DFT results

PBEsol + Boltzmann transport predicts that Ti3B4 [Immm] (remark: the same calculation in r2SCAN missed its lab check) has an electron mean free path λ along a at 295 K, from the ρλ product and the phonon-limited resistivity of 10.6 nm, a phonon-limited electron mean free path at 295 K along the b axis, calculated as ρλ divided by the phonon-limited resistivity of 11.9 nm, a phonon-limited electron mean free path at 295 K along the c axis, calculated as ρλ divided by the phonon-limited resistivity of 11.5 nm, an a-axis electron mean free path at 295 K (current-weighted average) of 12.1 nm, a current-weighted electron mean free path along the b axis at 295 K of 12.9 nm and a c-axis electron mean free path at 295 K (current-weighted average) of 12.4 nm. r2SCAN ΔSCF on r2SCAN+rVV10 geometries gives a C atom (in CH3O3S; bonded to 3 H and S) of the adsorbed product of the step OH* + MeSO3H → O3SMe* + H2O on hydroxylated (-111) surface of monoclinic ZrO2 with 4.5 bridging OH groups per nm² (coverage 0.75 per nm²) (remark: its lab check passed, but had no case like this; the product may have lower forms) a C 1s core-level binding energy (CLBE, from the surface's pre-adsorption vacuum level, aligned to one measured peak) of 291.09 eV. DFT-r2SCAN predicts that an O atom (bonded to 1 Ga and 2 Zn; 3.59 Å from the defect) at interstitial H (charge +1; as a hydroxyl; nearest metals Zn at 2.4 Å, In at 2.5 Å, Zn at 2.8 Å, Zn at 2.9 Å and Ga at 3.2 Å) in amorphous InGaZnO4 of low density (4.75 g/cm³) (remark: not checked against measurements; a learned potential made the glass; includes a lasting rearrangement of the glass; without the cell's charged background, about 0.2 eV higher per unit of positive charge; with the core hole its sign may differ) has an initial-state contribution to the O 1s binding energy shift from the average over O atoms in the defect-free film of -0.04 eV and an O 1s binding energy shift in the initial-state approximation, relative to the same atom without the defect of 0.18 eV. rev-vdW-DF2//r2SCAN+rVV10 predicts that AlMe2Cl adsorbed on hydroxylated hexagonal La2O3(0001), with 10.0 OH per nm² (coverage 0.83 per nm², intact) (remark: not checked against measurements; one of several forms of this termination; the surface is metastable, as it has a lower form) has an energy of adsorption from one-half of an isolated [(CH3)2AlCl]2 molecule of -1.87 eV. r2SCAN+rVV10 gives t-phase ZrO2 (P42/nmc) with 6.25% Gd (cation-site basis) and 1.56% compensating O vacancies (O-site basis) (clamped to the polar phase's (001) plane at +3% biaxial strain, in its own lowest orientation, one quasi-random Zr30Gd2O63 cell) (remark: not checked against measurements; the tetragonal cell is distorted, and is tetragonal only on average; 4f levels left out) a theoretical band gap (counting any defect levels) of 4.53 eV. TASK on r2SCAN geometries gives the inversion domain boundary of the type IDB* on (11-20) in AlN [P63mc] (repeated every 30 Å) (remark: not checked against measurements) a theoretical band gap reduction of 0.099 eV, a ΔEv relative to the perfect crystal of 0.094 eV and a CBM shift relative to the perfect crystal of -0.005 eV. rev-vdW-DF2//r2SCAN+rVV10 gives butanethiol adsorbed on clean Ir(111) surface (1.02 nm² cell) (remark: this method missed its lab check on desorption) a molecular adsorption energy (negative if bound) of -1.65 eV. r2SCAN+rVV10 gives a Si dangling bond (back-bonded to two Ge and one Si) near the HfO2/SiO2/Si0.75Ge0.25(001) interface with Si0.75Ge0.25 strained to Si (0.6 Å into the Si0.75Ge0.25 from interface 4, the lower (001) face of Si0.75Ge0.25 against SiO2, total charge 0, reaction: Si• + NH3 → Si-NH2 + H) (remark: one path at one site in one model; the bonds that change differ from those named; the released atom ends up bonded, not free; not checked against measurements) an energy of the reaction-path starting point relative to the neutral dangling bond and NH3 at infinite separation of -0.34 eV, a transition-state energy relative to the isolated neutral dangling bond and gas-phase NH3 of 0.90 eV and an EFS relative to neutral DB + NH3(g) of 0.48 eV. optB88-vdW//rev-vdW-DF2 predicts that Ti(cyclo[CCHCHCHCHCH]) adsorbed on Si-terminated C49-TiSi2(021) (axes a < c < b) (remark: the same calculation in rev-vdW-DF2 missed its lab check) has a formation energy referenced to solid Ti and gas-phase CH4 and H2 of 4.51 eV. r2SCAN+rVV10 predicts that the reaction [C2H3O2]* + Hf(NMe2)4 → NMe2* + [C2H3O2]Hf(NMe2)3* (Hf(NMe2)4 = tetrakis(dimethylamido)hafnium) at a full inhibitor layer of acetic acid (bound by AcOH + OH* → C2H3O2* + H2O; 3.8 per nm²) on disordered RuO2 layer on Ru(0001), with 3.8 OH per nm² (a model of ruthenium's native oxide) (1.57 nm² cell) (remark: not checked against measurements; from a constrained structure, not a true saddle; one patch of a glass that a learned potential made; other bonds change too) has an ETS − E(separated reactants) of -1.47 eV. ωB97M-V//ωB97X-D3(BJ) predicts that the reaction WH2F3(g) + e⁻ → WH2F2⁻(g) + F(g) (remark: not checked against measurements; a ground state's spin is unsure) has a thermochemical threshold at 0 K of 3.78 eV. r2SCAN-D4/SMD//B3LYP-D4 gives Zn–O scission by H2PO4⁻(aq) in a cluster model of In, Ga, Zn or Sn oxide such as IGZO or ITO (Zn(OH)(H2O)2–OZn(OH)(H2O)2) (3 further explicit waters, etchant at 1 mol/L, a path on which the metal first binds the new group) (remark: this method missed its lab check; no saddle was found, so a constrained structure stands in for it; includes the metal's uptake of water; the metal may hold too few waters; forms with a further bridge, which can be much lower, were left out) a Gibbs energy at 25 °C of the second transition state, where the zinc–oxygen bond forms, referenced to infinitely separated reactants of -27.5 kJ/mol.